Computed values

LiTiNbO5 (I4/m); a learned potential, harmonic, on a structure that the potential relaxed and DFT didn't; lowest Γ-point optical phonon frequency from a machine-learned potential (negative if imaginary): -257 cm⁻¹; MLIP highest zone-center phonon frequency without the non-analytical correction: 1084 cm⁻¹; lowest phonon frequency at cell-doubling wavevectors from a machine-learning potential (negative if imaginary): -257 cm⁻¹; imaginary soft-mode frequency from an ML potential (most negative value, 0 if none): -257 cm⁻¹; maximum phonon frequency (machine-learning potential): 1084 cm⁻¹
Cd$_{4}$Se$_{3}$S (P$\bar{4}$3m), temperature: 300; Boltzmann equation in PBEsol; isotropic average of κ$_{ph}$ at T = 300 K from the Peierls-Boltzmann equation at the PBEsol level: 6.90 W/m·K; smallest principal value of the PBEsol BTE lattice thermal conductivity tensor at 300 K: 6.90 W/m·K; lattice thermal conductivity anisotropy κ$_{max}$/κ$_{min}$ at 300 K (PBEsol, BTE): 1.00; average phonon linewidth-to-frequency ratio at 300 K from the Boltzmann transport equation with PBEsol: 2.49 %; interband tunnelling share of κ$_{lat}$ at 300 K (Boltzmann equation, PBEsol functional): 1.95 %
(110)-oriented Cs$_{4}$Ti$_{3}$SiB$_{4}$O$_{16}$ surface (I$\bar{4}$2m); r²SCAN; surface energy: 0.45 J/m^2
Rb$_{3}$C$_{6}$F$_{2}$ (P$\bar{3}$m1); r²SCAN; net magnetization: 0.00 μB/atom
ZnHf$_{2}$Zr$_{3}$Ta$_{2}$O$_{16}$ (P$\bar{1}$); r²SCAN; net magnetization: 0.00 μB/atom
Lu$_{2}$Br$_{5}$Cl (Pnc2); r²SCAN; density ρ: 4.99 g/cm³; atomization energy per atom: 4.23 eV per atom
(011)-oriented yttrium oxyfluoride surface (C2/c); r²SCAN; surface energy: 0.88 J/m^2
ZrSnO$_{4}$ (Cmmm), temperature: 300; HSE; lattice part of the thermal conductivity parallel to c at 300 K (Boltzmann transport theory, HSE06 hybrid DFT): 40.97 W/m·K
(110)-oriented Pd$_{7}$Zn$_{3}$ surface (P4/mmm); DFT-LDA; surface energy: 1.89 J/m^2
β-lead dioxide; HSE; calculated minimum direct band gap: 0.39 eV; density ρ: 9.55 g/cm³; decomposition energy (negative if stable): 6 meV/atom [measured: density 9.3 g/cm³ (specific gravity)]
CuAuHg (F$\bar{4}$3m); r2SCAN+rVV10, from the Fermi surface; directionally averaged Drude plasma energy: 8.24 eV
CrAlP (I4mm); DD-r2SCANH; offset of the lowest direct gap above the band gap computed with DD-r²SCANH: 0.39 eV
Ni2B (Fm-3m); r²SCAN; calculated band gap: 0.00 eV [measured: Ni2B (I4/mcm): band gap 0 eV (metallic, no gap)]
SrCu$_{8}$Au$_{4}$Zn (I4/mcm); r²SCAN; bulk elastic modulus: 119 GPa
Sr2LaY2Se4I2 (R-3m); r2SCAN+rVV10; formation energy from the elements: -2.08 eV per atom
Ge$_{2}$Te$_{3}$ (P$\bar{3}$1m), temperature: 600, bands: hse06, carriers: electrons, doping: 19; strained cells' levels (r2SCAN, without spin-orbit coupling); deformation potential constant E$_{1}$ for electrons: 2.3 eV
wurtzite beryllium selenide; r²SCAN; cell volume per atom: 17.3 A^3/atom
NaBa$_{4}$Sc$_{2}$B$_{8}$O$_{18}$Cl$_{3}$ (P4$_{2}$nm); r²SCAN; formation energy from the elements: -2.94 eV per atom
La$_{2}$AsCl$_{2}$ (R$\bar{3}$m); DFT-LDA; cell volume per atom: 27.9 A^3/atom
As$_{2}$SeS$_{2}$ (P2$_{1}$/c); HSE06+D3 (remark: relaxed again to a volume 8% smaller than its try's); highest Γ-point phonon frequency without LO–TO splitting (HSE06): 402 cm⁻¹; HSE06 Raman efficiency of the most intense line between 150 and 450 cm⁻¹: 6611.9 10⁻⁹ per cm and steradian; area of the dominant Raman band in the 150–450 cm⁻¹ window normalised to the whole-spectrum area, from the HSE06 hybrid functional: 29 %; HSE06-calculated total Raman efficiency S$_{tot}$ in the 150–450 cm⁻¹ window without LO lines: 19110.1 10⁻⁹ per cm and steradian; HSE06 frequency of the most intense Raman mode in the 150–450 cm⁻¹ range: 262 cm⁻¹
KAu (Fm-3m); r2SCAN+rVV10, without spin-orbit coupling, over all directions; electron band mass: 0.32 mₑ
Sc4As3Se (Cmmm); r²SCAN; formation energy from the elements: -1.70 eV per atom
CaAg$_{2}$Si$_{2}$ (I4/mmm), spin-orbit: if heavy; r²SCAN; electrical resistivity due to phonon scattering at 300 K in the direction of highest conductivity (r²SCAN plus any spin-orbit coupling correction): 6.80 μΩ cm; maximum-to-minimum directional resistivity ratio from r2SCAN with any spin-orbit coupling correction: 1.58; Ziman resistivity ρ$_{e}$-ph at T = 77 K (r²SCAN plus SOC correction, if any): 1.18 μΩ cm; relative increase in electron-phonon resistivity with temperature at 300 K in r²SCAN (spin-orbit correction included, if any): 0.382 % per K; electron transport relaxation time τ$_{tr}$ at 300 K (Drude model, r2SCAN, incl. any SOC correction): 17.8 fs; ħω_p (r2SCAN, incl. any SOC correction): 5.53 eV
SmNiB4 (Cmmm), (111) surface, no spin; r²SCAN; surface energy: 1.74 J/m^2